Simulation summary

| Formula | Space group | System | Method | Remark | Result |
|---|---|---|---|---|---|
| TaO(OH)₂-OTaO(OH)₂ + 2 HF reaction (aqueous, Ta-O cleavage, Ta₂O₅ cluster model) | - | 3 more waters included explicitly, 1 mol dm⁻³ etchant with its components already associated, metal first takes up the new ligand | ωB97M-V/SMD//B3LYP-D4 | this method missed its lab check; includes the metal's uptake of water; the metal may hold too few waters; forms with a further bridge, which can be much lower, were left out | electronic energy of the third intermediate relative to the separated reactants (with the bond whole and a new group other than water on the metal) -251.6 kJ/mol; electronic energy of the fourth transition state relative to the separated reactants (2 H transfers) -186.5 kJ/mol; electronic energy of the fourth intermediate relative to the separated reactants (with the bond whole and a new group other than water on the metal) -233.6 kJ/mol; electronic energy of the fifth transition state relative to the separated reactants (2 H transfers) -175.9 kJ/mol; electronic energy of the fifth intermediate relative to the separated reactants (with the bond whole and a new group other than water on the metal) -196.5 kJ/mol; electronic energy of the sixth transition state relative to the separated reactants (Ta-O breaks) -185.1 kJ/mol |
| one germanium atom incorporated on the nickel sublattice of NiSi₂ at 3.8 Å below the silicon-terminated (111) face | - | - | RPBE on rescaled rev-vdW-DF2 geometries | the same calculation in rev-vdW-DF2 missed its lab check on pure metals | substitution energy (Ge taken from solid Ge, Ni returned to ferromagnetic solid Ni) 3.64 eV |
| reaction Si(OH)₃-OTi(OH)₃ + H₃PO₄ (aqueous Si–O cleavage, Ti silicate cluster model) | - | extra explicit waters: 3, etchant: 1 M, mechanism: associative, path: alternative to the lowest found | LC-ωPBE-D3(BJ)/SMD//B3LYP-D4 | this method missed its lab check; the metal has fewer neighbors than in many solids, so may react far more easily than its film; the metal may hold too few waters; forms with a further bridge, which can be much lower, were left out | Gibbs energy barrier at 25 °C (largest rise from the reactants or any minimum reached first) 75.3 kJ/mol |
| V + Ta system (two neutral atoms in free space) | - | for the lowest-energy unrestricted determinant found | scalar-relativistic r²SCAN | spin-contaminated, so the true ground state's may differ | net number of unpaired spins (1.8 Å apart) 0.00; net number of unpaired spins (2 Å apart) 0.00 |
| single hydrogen atom at an oxygen vacancy site in amorphous In-Ga-Zn oxide, cation ratio In:Ga:Zn = 2:3:1 | - | defect charge -1, Ga–H bond of 1.63 Å, H to nearest O 2.48 Å | r2SCAN | a learned potential made the glass; this method's wavenumbers just missed their lab check | highest harmonic wavenumber of H 1584 cm-1; Bader charge of H -0.50 e |
| titanium-doped Hf₀.₅Zr₀.₅O₂ in the polar Pca2_1 phase, Ti on 6.25% of cation sites | - | +2% biaxial strain relative to the polar phase's (111) plane, lowest-energy orientation for this phase, one Hf₁₅Zr₁₅Ti₂O₆₄ SQS cell | r²SCAN+rVV10 | - | effective coordination number of O 3.3; mean bond length of O 2.129 Å |
| amorphous In-Ga-Zn-O (In:Ga:Zn = 1:1:2) | - | H on metal at an O vacancy holding one H (charge +1) | LAK on r²SCAN geometries | such values missed their lab check, which had only other elements; a learned potential made the glass; some sites include a lasting rearrangement of the glass | size of the quadrupole coupling C_Q of ²H (mean over 17 sites) 0.056 MHz; size of the quadrupole coupling C_Q of ²H (lowest of 17 sites) 0.035 MHz; size of the quadrupole coupling C_Q of ²H (highest of 17 sites) 0.085 MHz; scatter (1σ) of the size of the quadrupole coupling C_Q of ²H (over 17 sites) 0.015 MHz |
| Se-site C in free-standing 1T-ZrSe₂ single layer | - | - | r²SCAN+rVV10 + spin-orbit coupling | depends on the cell's size; a carrier spreads over the cell; such values missed their lab check | transition level above valence band (+2/0) -0.35 eV; transition level below conduction band (+2/0) 1.04 eV; transition level relative to the vacuum level (+2/0) -6.19 eV; transition level above valence band (0/-2) 0.27 eV; transition level below conduction band (0/-2) 0.42 eV; transition level relative to the vacuum level (0/-2) -5.56 eV |
| InGaZnO₄ (amorphous) | - | Ga atom (neighbours O at 1.83, 1.84 and 1.86 Å; H at 1.59 Å; nearest metal Zn at 2.91 Å; 1.59 Å from the defect) at an O vacancy holding one H (charge -1; as H on metal; the missing O was bonded to 1 In, 1 Ga and 1 Zn; nearest metals Ga at 1.8 Å, Zn at 2.1 Å, In at 2.6 Å, Zn at 2.7 Å and Zn at 3.3 Å) | r2SCAN | not checked against measurements; a learned potential made the glass; it may ionize in a larger cell; metals trap two of the electrons, and in HSE06 such forms are almost never as stable as charge +1; includes a lasting rearrangement of the glass; without the cell's charged background, about 0.2 eV higher per unit of positive charge; with the core hole its sign may differ | initial-state Ga 1s binding-energy shift (relative to its element's mean in the defect-free film) 0.18 eV; initial-state Ga 1s binding-energy shift (relative to the same atom without the defect) 0.39 eV |
| Br + Cd system (two neutral atoms in free space) | - | lowest-energy electronic solution found | scalar-relativistic r²SCAN | - | highest occupied orbital energy (0.7 Å apart) -2.31 eV; highest occupied orbital energy (0.8 Å apart) -2.24 eV; highest occupied orbital energy (0.9 Å apart) -2.49 eV; highest occupied orbital energy (1 Å apart) -2.85 eV; highest occupied orbital energy (1.1 Å apart) -3.20 eV; highest occupied orbital energy (1.2 Å apart) -3.52 eV |
| TiN(001)/a-HfO₂/TiN(001) (+5.2 O/nm²) | - | Al on Ti's site (0.9 Å outside the electrode's outer plane; nearest its centre are Al at 0.0 Å, O at 1.8 Å and O at 1.8 Å) in a stack | PBEsol on r²SCAN geometries | atoms' shifts narrowly missed their lab check; one small model of the interface; the stack has a lower, rebuilt form; includes a wider rearrangement of the stack; atoms move off their sites | initial-state Ti 2p binding-energy shift caused by the defect (one atom 3.3 Å from the defect's centre, the 2nd highest in value of 3 sorts there) -0.02 eV; initial-state Ti 2p binding-energy shift caused by the defect (one atom 3.3 Å from the defect's centre, the highest in value of 3 sorts there) 0.10 eV; initial-state N 1s binding-energy shift caused by the defect (one atom 3.4 Å from the defect's centre) -0.26 eV; initial-state Ti 2p binding-energy shift caused by the defect (one atom 3.4 Å from the defect's centre) -0.08 eV; initial-state Ti 2p binding-energy shift caused by the defect (mean over 2 atoms 3.5 Å from the defect's centre, the lower in value of 2 sorts there) 0.14 eV; initial-state Ti 2p binding-energy shift caused by the defect (one atom 3.5 Å from the defect's centre, the higher in value of 2 sorts there) 0.84 eV |
| hexagonal ZrCuGa intermetallic | No. 194 | r2SCAN-optimized geometry | HSE06 | the lattice has imaginary phonons at 295 K in one or more functionals | mean Fermi velocity 5.11 ×10⁵ m/s |